DFT results

Boltzmann equation in PET-MAD, on a structure that the potential relaxed and DFT didn't run on Cd₆PtO₈ (Fm3̄m, cubic), temperature: 300 finished: orientationally averaged κph at room temperature from the BTE with MLIP force constants = 5.73 W/(m·K), lattice contribution to the thermal conductivity at room temperature, maximum over all directions (Boltzmann transport, machine-learnt potential) = 5.73 W/(m·K), lattice thermal conductivity along the least conductive direction at room temperature (BTE, machine-learned potential) = 5.73 W/(m·K), MLIP-based Boltzmann-transport lattice thermal conductivity anisotropy (highest/lowest direction) at room temperature = 1.00, average lattice thermal conductivity without isotope scattering at room temperature from the Boltzmann transport equation with a machine-learned interatomic potential = 5.79 W/(m·K), average phonon linewidth as a percentage of frequency at room temperature from a BTE calculation with a machine learning potential (MLP) = 3.73 %
Boltzmann equation in PET-OMAD, on a structure that the potential relaxed and DFT didn't run on Bi₁₀Te₃ (R3̄m, rhombohedral), temperature: 300 (remark: without scattering by electrons; metallic, and in good metals electrons carry most of the heat; the lattice part leaves out scattering by electrons, so may be too high) finished: orientationally averaged κph at room temperature from the BTE with MLIP force constants = 1.47 W/(m·K), lattice contribution to the thermal conductivity at room temperature, maximum over all directions (Boltzmann transport, machine-learnt potential) = 1.54 W/(m·K), lattice thermal conductivity along the least conductive direction at room temperature (BTE, machine-learned potential) = 1.32 W/(m·K), MLIP-based Boltzmann-transport lattice thermal conductivity anisotropy (highest/lowest direction) at room temperature = 1.17, average lattice thermal conductivity without isotope scattering at room temperature from the Boltzmann transport equation with a machine-learned interatomic potential = 1.47 W/(m·K), lattice thermal conductivity along the a axis at room temperature from the Boltzmann transport equation with a machine learning interatomic potential = 1.54 W/(m·K)
Boltzmann equation in PET-MAD, on a structure that the potential relaxed and DFT didn't run on ordered Mg₀.₁₂₅Cd₀.₈₇₅O (P3m1, trigonal), temperature: 300 finished: orientationally averaged κph at room temperature from the BTE with MLIP force constants = 5.52 W/(m·K), lattice contribution to the thermal conductivity at room temperature, maximum over all directions (Boltzmann transport, machine-learnt potential) = 7.62 W/(m·K), lattice thermal conductivity along the least conductive direction at room temperature (BTE, machine-learned potential) = 4.47 W/(m·K), MLIP-based Boltzmann-transport lattice thermal conductivity anisotropy (highest/lowest direction) at room temperature = 1.70, average lattice thermal conductivity without isotope scattering at room temperature from the Boltzmann transport equation with a machine-learned interatomic potential = 5.69 W/(m·K), average phonon linewidth as a percentage of frequency at room temperature from a BTE calculation with a machine learning potential (MLP) = 1.80 %
Boltzmann equation in PET-MAD, on a structure that the potential relaxed and DFT didn't run on Lu2MgTe4 (Fd-3m), temperature: 300 finished: orientationally averaged κph at room temperature from the BTE with MLIP force constants = 3.66 W/(m·K), lattice contribution to the thermal conductivity at room temperature, maximum over all directions (Boltzmann transport, machine-learnt potential) = 3.66 W/(m·K), lattice thermal conductivity along the least conductive direction at room temperature (BTE, machine-learned potential) = 3.66 W/(m·K), MLIP-based Boltzmann-transport lattice thermal conductivity anisotropy (highest/lowest direction) at room temperature = 1.00, average lattice thermal conductivity without isotope scattering at room temperature from the Boltzmann transport equation with a machine-learned interatomic potential = 3.70 W/(m·K), average phonon linewidth as a percentage of frequency at room temperature from a BTE calculation with a machine learning potential (MLP) = 1.26 %
Boltzmann equation in PET-MAD, on a structure that the potential relaxed and DFT didn't run on LuInO3 (P63cm), temperature: 300 finished: orientationally averaged κph at room temperature from the BTE with MLIP force constants = 8.41 W/(m·K), lattice contribution to the thermal conductivity at room temperature, maximum over all directions (Boltzmann transport, machine-learnt potential) = 10.22 W/(m·K), lattice thermal conductivity along the least conductive direction at room temperature (BTE, machine-learned potential) = 7.51 W/(m·K), MLIP-based Boltzmann-transport lattice thermal conductivity anisotropy (highest/lowest direction) at room temperature = 1.36, average lattice thermal conductivity without isotope scattering at room temperature from the Boltzmann transport equation with a machine-learned interatomic potential = 8.50 W/(m·K), average phonon linewidth as a percentage of frequency at room temperature from a BTE calculation with a machine learning potential (MLP) = 2.10 %
Boltzmann equation in PET-OMat, on a structure that the potential relaxed and DFT didn't run on CuCrSbO₆ (P4₂nm, tetragonal), temperature: 300 (remark: without scattering by spins) finished: orientationally averaged κph at room temperature from the BTE with MLIP force constants = 11.61 W/(m·K), lattice contribution to the thermal conductivity at room temperature, maximum over all directions (Boltzmann transport, machine-learnt potential) = 12.43 W/(m·K), lattice thermal conductivity along the least conductive direction at room temperature (BTE, machine-learned potential) = 11.20 W/(m·K), MLIP-based Boltzmann-transport lattice thermal conductivity anisotropy (highest/lowest direction) at room temperature = 1.11, average lattice thermal conductivity without isotope scattering at room temperature from the Boltzmann transport equation with a machine-learned interatomic potential = 11.68 W/(m·K), lattice thermal conductivity along the a axis at room temperature from the Boltzmann transport equation with a machine learning interatomic potential = 11.20 W/(m·K)
Boltzmann equation in PET-MAD, on a structure that the potential relaxed and DFT didn't run on NaGe₂Te₃ (C2/m, monoclinic), temperature: 300 finished: orientationally averaged κph at room temperature from the BTE with MLIP force constants = 0.65 W/(m·K), lattice contribution to the thermal conductivity at room temperature, maximum over all directions (Boltzmann transport, machine-learnt potential) = 0.81 W/(m·K), lattice thermal conductivity along the least conductive direction at room temperature (BTE, machine-learned potential) = 0.37 W/(m·K), MLIP-based Boltzmann-transport lattice thermal conductivity anisotropy (highest/lowest direction) at room temperature = 2.19, average lattice thermal conductivity without isotope scattering at room temperature from the Boltzmann transport equation with a machine-learned interatomic potential = 0.65 W/(m·K), average phonon linewidth as a percentage of frequency at room temperature from a BTE calculation with a machine learning potential (MLP) = 5.97 %
Boltzmann equation in PET-MAD, on a structure that the potential relaxed and DFT didn't run on CdTi₂O₅ (Cmcm, orthorhombic), temperature: 300 finished: orientationally averaged κph at room temperature from the BTE with MLIP force constants = 2.84 W/(m·K), lattice contribution to the thermal conductivity at room temperature, maximum over all directions (Boltzmann transport, machine-learnt potential) = 3.73 W/(m·K), lattice thermal conductivity along the least conductive direction at room temperature (BTE, machine-learned potential) = 2.27 W/(m·K), MLIP-based Boltzmann-transport lattice thermal conductivity anisotropy (highest/lowest direction) at room temperature = 1.64, average lattice thermal conductivity without isotope scattering at room temperature from the Boltzmann transport equation with a machine-learned interatomic potential = 2.84 W/(m·K), average phonon linewidth as a percentage of frequency at room temperature from a BTE calculation with a machine learning potential (MLP) = 7.12 %
Boltzmann equation in PET-MAD, on a structure that the potential relaxed and DFT didn't run on Ca₃AlN₃ (P2₁/c, monoclinic), temperature: 300, grain: 20 finished: orientationally averaged κph at room temperature from the BTE with MLIP force constants = 3.18 W/(m·K), lattice contribution to the thermal conductivity at room temperature, maximum over all directions (Boltzmann transport, machine-learnt potential) = 3.55 W/(m·K), lattice thermal conductivity along the least conductive direction at room temperature (BTE, machine-learned potential) = 2.78 W/(m·K), MLIP-based Boltzmann-transport lattice thermal conductivity anisotropy (highest/lowest direction) at room temperature = 1.28, average lattice thermal conductivity without isotope scattering at room temperature from the Boltzmann transport equation with a machine-learned interatomic potential = 3.20 W/(m·K), average phonon linewidth as a percentage of frequency at room temperature from a BTE calculation with a machine learning potential (MLP) = 2.59 %
Boltzmann equation in PET-MAD, on a structure that the potential relaxed and DFT didn't run on In2Ga2As3P (C2), temperature: 300 finished: orientationally averaged κph at room temperature from the BTE with MLIP force constants = 17.02 W/(m·K), lattice contribution to the thermal conductivity at room temperature, maximum over all directions (Boltzmann transport, machine-learnt potential) = 17.59 W/(m·K), lattice thermal conductivity along the least conductive direction at room temperature (BTE, machine-learned potential) = 16.42 W/(m·K), MLIP-based Boltzmann-transport lattice thermal conductivity anisotropy (highest/lowest direction) at room temperature = 1.07, average lattice thermal conductivity without isotope scattering at room temperature from the Boltzmann transport equation with a machine-learned interatomic potential = 17.10 W/(m·K), average phonon linewidth as a percentage of frequency at room temperature from a BTE calculation with a machine learning potential (MLP) = 0.83 %
Boltzmann equation in PET-MAD, on a structure that the potential relaxed and DFT didn't run on CuInTe₂ (I4̄2d, tetragonal), temperature: 300 finished: orientationally averaged κph at room temperature from the BTE with MLIP force constants = 8.58 W/(m·K), lattice contribution to the thermal conductivity at room temperature, maximum over all directions (Boltzmann transport, machine-learnt potential) = 8.72 W/(m·K), lattice thermal conductivity along the least conductive direction at room temperature (BTE, machine-learned potential) = 8.31 W/(m·K), MLIP-based Boltzmann-transport lattice thermal conductivity anisotropy (highest/lowest direction) at room temperature = 1.05, average lattice thermal conductivity without isotope scattering at room temperature from the Boltzmann transport equation with a machine-learned interatomic potential = 8.70 W/(m·K), average phonon linewidth as a percentage of frequency at room temperature from a BTE calculation with a machine learning potential (MLP) = 1.36 %; vs experimental value: thermal conductivity = 4.9 W/(m K) (chalcopyrite, 300 K)
Boltzmann equation in PET-MAD, on a structure that the potential relaxed and DFT didn't run on BiGa₂S₄ (P4/nnc, tetragonal), temperature: 300 finished: orientationally averaged κph at room temperature from the BTE with MLIP force constants = 4.12 W/(m·K), average lattice thermal conductivity without isotope scattering at room temperature from the Boltzmann transport equation with a machine-learned interatomic potential = 4.18 W/(m·K), average phonon linewidth as a percentage of frequency at room temperature from a BTE calculation with a machine learning potential (MLP) = 1.89 %, relative weight of the Wigner coherence term in κ_lat at room temperature (BTE with an ML interatomic potential) = 4.52 %, 4-phonon scattering normalised by total scattering for heat-transporting modes at room temperature (phonon Boltzmann equation, MLFF) = 7.7 %, κ-weighted median phonon MFP (MLIP, BTE, 300 K) = 45.9 nm
Boltzmann equation in PET-MAD, on a structure that the potential relaxed and DFT didn't run on Sr₄SbAsO (I4mm, tetragonal), temperature: 300 finished: orientationally averaged κph at room temperature from the BTE with MLIP force constants = 1.82 W/(m·K), lattice contribution to the thermal conductivity at room temperature, maximum over all directions (Boltzmann transport, machine-learnt potential) = 2.10 W/(m·K), lattice thermal conductivity along the least conductive direction at room temperature (BTE, machine-learned potential) = 1.27 W/(m·K), MLIP-based Boltzmann-transport lattice thermal conductivity anisotropy (highest/lowest direction) at room temperature = 1.65, average lattice thermal conductivity without isotope scattering at room temperature from the Boltzmann transport equation with a machine-learned interatomic potential = 1.83 W/(m·K), average phonon linewidth as a percentage of frequency at room temperature from a BTE calculation with a machine learning potential (MLP) = 3.30 %
Boltzmann equation in PET-MAD, on a structure that the potential relaxed and DFT didn't run on TaON (P2₁/c, monoclinic), temperature: 300 finished: orientationally averaged κph at room temperature from the BTE with MLIP force constants = 22.06 W/(m·K), lattice contribution to the thermal conductivity at room temperature, maximum over all directions (Boltzmann transport, machine-learnt potential) = 23.13 W/(m·K), lattice thermal conductivity along the least conductive direction at room temperature (BTE, machine-learned potential) = 20.26 W/(m·K), MLIP-based Boltzmann-transport lattice thermal conductivity anisotropy (highest/lowest direction) at room temperature = 1.14, average lattice thermal conductivity without isotope scattering at room temperature from the Boltzmann transport equation with a machine-learned interatomic potential = 22.08 W/(m·K), average phonon linewidth as a percentage of frequency at room temperature from a BTE calculation with a machine learning potential (MLP) = 0.93 %
Boltzmann equation in PET-OMat, on a structure that the potential relaxed and DFT didn't run on beta-FeMoO₄, temperature: 300 (remark: without scattering by spins) finished: orientationally averaged κph at room temperature from the BTE with MLIP force constants = 1.59 W/(m·K), lattice contribution to the thermal conductivity at room temperature, maximum over all directions (Boltzmann transport, machine-learnt potential) = 1.73 W/(m·K), lattice thermal conductivity along the least conductive direction at room temperature (BTE, machine-learned potential) = 1.43 W/(m·K), MLIP-based Boltzmann-transport lattice thermal conductivity anisotropy (highest/lowest direction) at room temperature = 1.21, average lattice thermal conductivity without isotope scattering at room temperature from the Boltzmann transport equation with a machine-learned interatomic potential = 1.59 W/(m·K), lattice thermal conductivity along the a axis at room temperature from the Boltzmann transport equation with a machine learning interatomic potential = 1.70 W/(m·K)
Boltzmann equation in PET-MAD, on a structure that the potential relaxed and DFT didn't run on MgZn₂BeO₄ (Pmn2₁, orthorhombic), temperature: 300 finished: orientationally averaged κph at room temperature from the BTE with MLIP force constants = 21.33 W/(m·K), lattice contribution to the thermal conductivity at room temperature, maximum over all directions (Boltzmann transport, machine-learnt potential) = 22.88 W/(m·K), lattice thermal conductivity along the least conductive direction at room temperature (BTE, machine-learned potential) = 19.03 W/(m·K), MLIP-based Boltzmann-transport lattice thermal conductivity anisotropy (highest/lowest direction) at room temperature = 1.20, average lattice thermal conductivity without isotope scattering at room temperature from the Boltzmann transport equation with a machine-learned interatomic potential = 22.57 W/(m·K), average phonon linewidth as a percentage of frequency at room temperature from a BTE calculation with a machine learning potential (MLP) = 0.80 %
Boltzmann equation in PET-OMat, on a structure that the potential relaxed and DFT didn't run on Cu₃V₂O₈ (P1̄, triclinic), temperature: 300 finished: orientationally averaged κph at room temperature from the BTE with MLIP force constants = 4.94 W/(m·K), average lattice thermal conductivity without isotope scattering at room temperature from the Boltzmann transport equation with a machine-learned interatomic potential = 4.96 W/(m·K), average phonon linewidth as a percentage of frequency at room temperature from a BTE calculation with a machine learning potential (MLP) = 2.39 %, relative weight of the Wigner coherence term in κ_lat at room temperature (BTE with an ML interatomic potential) = 7.26 %, 4-phonon scattering normalised by total scattering for heat-transporting modes at room temperature (phonon Boltzmann equation, MLFF) = 9.4 %, κ-weighted median phonon MFP (MLIP, BTE, 300 K) = 23.8 nm
Boltzmann equation in PET-MAD, on a structure that the potential relaxed and DFT didn't run on Na₂O (Fm3̄m, cubic), temperature: 300 finished: orientationally averaged κph at room temperature from the BTE with MLIP force constants = 9.58 W/(m·K), lattice contribution to the thermal conductivity at room temperature, maximum over all directions (Boltzmann transport, machine-learnt potential) = 9.58 W/(m·K), lattice thermal conductivity along the least conductive direction at room temperature (BTE, machine-learned potential) = 9.58 W/(m·K), MLIP-based Boltzmann-transport lattice thermal conductivity anisotropy (highest/lowest direction) at room temperature = 1.00, average lattice thermal conductivity without isotope scattering at room temperature from the Boltzmann transport equation with a machine-learned interatomic potential = 9.58 W/(m·K), average phonon linewidth as a percentage of frequency at room temperature from a BTE calculation with a machine learning potential (MLP) = 4.96 %
Boltzmann equation in PET-OMAD, on a structure that the potential relaxed and DFT didn't run on Ag2InGaSe4 (I-4), temperature: 300 finished: orientationally averaged κph at room temperature from the BTE with MLIP force constants = 0.94 W/(m·K), lattice contribution to the thermal conductivity at room temperature, maximum over all directions (Boltzmann transport, machine-learnt potential) = 0.98 W/(m·K), lattice thermal conductivity along the least conductive direction at room temperature (BTE, machine-learned potential) = 0.87 W/(m·K), MLIP-based Boltzmann-transport lattice thermal conductivity anisotropy (highest/lowest direction) at room temperature = 1.12, average lattice thermal conductivity without isotope scattering at room temperature from the Boltzmann transport equation with a machine-learned interatomic potential = 0.95 W/(m·K), average phonon linewidth as a percentage of frequency at room temperature from a BTE calculation with a machine learning potential (MLP) = 5.79 %
Boltzmann equation in PET-MAD, on a structure that the potential relaxed and DFT didn't run on ScGaO₃ (C2/m, monoclinic), temperature: 300 finished: orientationally averaged κph at room temperature from the BTE with MLIP force constants = 19.49 W/(m·K), lattice contribution to the thermal conductivity at room temperature, maximum over all directions (Boltzmann transport, machine-learnt potential) = 28.71 W/(m·K), lattice thermal conductivity along the least conductive direction at room temperature (BTE, machine-learned potential) = 13.33 W/(m·K), MLIP-based Boltzmann-transport lattice thermal conductivity anisotropy (highest/lowest direction) at room temperature = 2.15, average lattice thermal conductivity without isotope scattering at room temperature from the Boltzmann transport equation with a machine-learned interatomic potential = 19.66 W/(m·K), average phonon linewidth as a percentage of frequency at room temperature from a BTE calculation with a machine learning potential (MLP) = 1.08 %
Boltzmann equation in PET-OMat, on a structure that the potential relaxed and DFT didn't run on Mg₄VO₅ (R3̄m, rhombohedral), temperature: 300 (remark: without scattering by spins) finished: orientationally averaged κph at room temperature from the BTE with MLIP force constants = 20.38 W/(m·K), lattice contribution to the thermal conductivity at room temperature, maximum over all directions (Boltzmann transport, machine-learnt potential) = 22.75 W/(m·K), lattice thermal conductivity along the least conductive direction at room temperature (BTE, machine-learned potential) = 15.64 W/(m·K), MLIP-based Boltzmann-transport lattice thermal conductivity anisotropy (highest/lowest direction) at room temperature = 1.45, average lattice thermal conductivity without isotope scattering at room temperature from the Boltzmann transport equation with a machine-learned interatomic potential = 21.67 W/(m·K), lattice thermal conductivity along the a axis at room temperature from the Boltzmann transport equation with a machine learning interatomic potential = 22.75 W/(m·K)
Boltzmann equation in PET-MAD, on a structure that the potential relaxed and DFT didn't run on Ga₃PO₇ (R3m, rhombohedral), temperature: 300 finished: orientationally averaged κph at room temperature from the BTE with MLIP force constants = 5.11 W/(m·K), lattice contribution to the thermal conductivity at room temperature, maximum over all directions (Boltzmann transport, machine-learnt potential) = 5.35 W/(m·K), lattice thermal conductivity along the least conductive direction at room temperature (BTE, machine-learned potential) = 4.99 W/(m·K), MLIP-based Boltzmann-transport lattice thermal conductivity anisotropy (highest/lowest direction) at room temperature = 1.07, average lattice thermal conductivity without isotope scattering at room temperature from the Boltzmann transport equation with a machine-learned interatomic potential = 5.12 W/(m·K), average phonon linewidth as a percentage of frequency at room temperature from a BTE calculation with a machine learning potential (MLP) = 2.50 %
Boltzmann equation in PET-OMat, on a structure that the potential relaxed and DFT didn't run on Mn₃Nb₆O₁₁ (P3̄m1, trigonal), temperature: 300, grain: 50 (remark: without scattering by spins) finished: orientationally averaged κph at room temperature from the BTE with MLIP force constants = 10.62 W/(m·K), lattice contribution to the thermal conductivity at room temperature, maximum over all directions (Boltzmann transport, machine-learnt potential) = 11.03 W/(m·K), lattice thermal conductivity along the least conductive direction at room temperature (BTE, machine-learned potential) = 9.80 W/(m·K), MLIP-based Boltzmann-transport lattice thermal conductivity anisotropy (highest/lowest direction) at room temperature = 1.13, average lattice thermal conductivity without isotope scattering at room temperature from the Boltzmann transport equation with a machine-learned interatomic potential = 10.70 W/(m·K), lattice thermal conductivity along the a axis at room temperature from the Boltzmann transport equation with a machine learning interatomic potential = 11.03 W/(m·K)
Boltzmann equation in PET-OMat, on a structure that the potential relaxed and DFT didn't run on SrCuF4 (I4/mcm), temperature: 300 (remark: without scattering by spins) finished: orientationally averaged κph at room temperature from the BTE with MLIP force constants = 3.60 W/(m·K), lattice contribution to the thermal conductivity at room temperature, maximum over all directions (Boltzmann transport, machine-learnt potential) = 3.72 W/(m·K), lattice thermal conductivity along the least conductive direction at room temperature (BTE, machine-learned potential) = 3.55 W/(m·K), MLIP-based Boltzmann-transport lattice thermal conductivity anisotropy (highest/lowest direction) at room temperature = 1.05, average lattice thermal conductivity without isotope scattering at room temperature from the Boltzmann transport equation with a machine-learned interatomic potential = 3.61 W/(m·K), lattice thermal conductivity along the a axis at room temperature from the Boltzmann transport equation with a machine learning interatomic potential = 3.55 W/(m·K)
Boltzmann equation in PET-MAD, on a structure that the potential relaxed and DFT didn't run on In2SnTe (I-42d), temperature: 300, grain: 20 (remark: without scattering by electrons) finished: orientationally averaged κph at room temperature from the BTE with MLIP force constants = 5.46 W/(m·K), lattice contribution to the thermal conductivity at room temperature, maximum over all directions (Boltzmann transport, machine-learnt potential) = 5.47 W/(m·K), lattice thermal conductivity along the least conductive direction at room temperature (BTE, machine-learned potential) = 5.44 W/(m·K), MLIP-based Boltzmann-transport lattice thermal conductivity anisotropy (highest/lowest direction) at room temperature = 1.01, average lattice thermal conductivity without isotope scattering at room temperature from the Boltzmann transport equation with a machine-learned interatomic potential = 5.51 W/(m·K), lattice thermal conductivity along the a axis at room temperature from the Boltzmann transport equation with a machine learning interatomic potential = 5.47 W/(m·K)
Boltzmann equation in PET-MAD, on a structure that the potential relaxed and DFT didn't run on SrGa₂As₂O₇ (Pnma, orthorhombic), temperature: 300 finished: orientationally averaged κph at room temperature from the BTE with MLIP force constants = 1.34 W/(m·K), lattice contribution to the thermal conductivity at room temperature, maximum over all directions (Boltzmann transport, machine-learnt potential) = 1.48 W/(m·K), lattice thermal conductivity along the least conductive direction at room temperature (BTE, machine-learned potential) = 1.22 W/(m·K), MLIP-based Boltzmann-transport lattice thermal conductivity anisotropy (highest/lowest direction) at room temperature = 1.21, average lattice thermal conductivity without isotope scattering at room temperature from the Boltzmann transport equation with a machine-learned interatomic potential = 1.34 W/(m·K), average phonon linewidth as a percentage of frequency at room temperature from a BTE calculation with a machine learning potential (MLP) = 2.81 %
Boltzmann equation in PET-OMat, on a structure that the potential relaxed and DFT didn't run on NdFe₃(BO₃)₄ (R32, rhombohedral), temperature: 300 (remark: without scattering by spins) finished: orientationally averaged κph at room temperature from the BTE with MLIP force constants = 4.13 W/(m·K), lattice contribution to the thermal conductivity at room temperature, maximum over all directions (Boltzmann transport, machine-learnt potential) = 4.81 W/(m·K), lattice thermal conductivity along the least conductive direction at room temperature (BTE, machine-learned potential) = 3.79 W/(m·K), MLIP-based Boltzmann-transport lattice thermal conductivity anisotropy (highest/lowest direction) at room temperature = 1.27, average lattice thermal conductivity without isotope scattering at room temperature from the Boltzmann transport equation with a machine-learned interatomic potential = 4.19 W/(m·K), lattice thermal conductivity along the a axis at room temperature from the Boltzmann transport equation with a machine learning interatomic potential = 3.79 W/(m·K)